{"formula": "monoclinic MoTa2S5Se", "sg": "Cm", "xc": "r2SCAN-L", "electronic density of states near the Fermi level (within about 0.2 eV) [states/eV per atom]": 0.626}
{"formula": "cubic Cu3AsS4", "sg": "P-43m", "case": "under biaxial strain of +2% in the (111) plane, other dimensions fixed", "xc": "HSE06 hybrid DFT", "electronic density of states near the Fermi level (within about 0.2 eV) [states/eV per atom]": 0.117}
{"formula": "rhombohedral Cu5Ge", "sg": "R32", "case": "uniaxial [11-20] strain of -0.75%", "xc": "HSE06 hybrid DFT", "electronic density of states near the Fermi level (within about 0.2 eV) [states/eV per atom]": 0.223, "strain energy Es [meV atom⁻¹]": 0.092, "σ_uniaxial (tensile > 0) [GPa]": -0.333}
{"formula": "Sb", "sg": "Im-3m", "xc": "vdW-DF", "electronic density of states near the Fermi level (within about 0.2 eV) [states/eV per atom]": 0.710, "average Fermi velocity [10⁵ m/s]": 12.69}
{"formula": "rhombohedral Co2Rh2Ru3", "sg": "R-3m", "xc": "GGA-PBEsol", "electronic density of states near the Fermi level (within about 0.2 eV) [states/eV per atom]": 1.320, "spin polarization near EF [%]": -7.99, "maximum local spin moment [μB]": 1.522}
{"formula": "orthorhombic Al3Zn3Zr2", "sg": "Pmmm", "case": "(100)-plane biaxial strain: +1.5%", "xc": "HSE06 hybrid DFT", "electronic density of states near the Fermi level (within about 0.2 eV) [states/eV per atom]": 0.236}
{"formula": "tetragonal Cu2NiRh3", "sg": "P4mm", "xc": "DFT-LDA", "electronic density of states near the Fermi level (within about 0.2 eV) [states/eV per atom]": 1.315}
{"formula": "hexagonal MgGe2", "sg": "P6/mmm", "xc": "LDA (VWN)", "electronic density of states near the Fermi level (within about 0.2 eV) [states/eV per atom]": 0.411, "average Fermi velocity [10⁵ m/s]": 11.12}
{"formula": "cubic RhIrCr6", "sg": "Pm-3", "case": "(001)-plane biaxial strain: -1%", "xc": "r2SCAN meta-GGA", "electronic density of states near the Fermi level (within about 0.2 eV) [states/eV per atom]": 1.403, "avg. in-plane stress (+ = tension) [GPa]": -5.451}
{"formula": "tetragonal In2WOF5", "sg": "I4mm", "case": "external pressure of 3 GPa", "xc": "r2SCAN+rVV10", "electronic density of states near the Fermi level (within about 0.2 eV) [states/eV per atom]": 0.601}
{"formula": "TaPt2Ni", "sg": "Pmmn", "xc": "r2SCAN meta-GGA", "electronic density of states near the Fermi level (within about 0.2 eV) [states/eV per atom]": 0.501, "Hill shear modulus [GPa]": 99.86, "polycrystalline Young's modulus (Hill) [GPa]": 266.8, "νH": 0.336, "polycrystalline longitudinal sound velocity [km s⁻¹]": 4.729, "isotropic aggregate VS [km s⁻¹]": 2.351}
{"formula": "Zn3Sb2", "sg": "P-3m1", "xc": "r2SCAN meta-GGA", "electronic density of states near the Fermi level (within about 0.2 eV) [states/eV per atom]": 0.275, "structural energy difference relative to the C2/m form [meV atom⁻¹]": 85.68}